Calculated properties

According to r2SCAN, Sr3IrGe3 in Cmcm has a mean interband ε2 from 800 to 2500 nm of 14.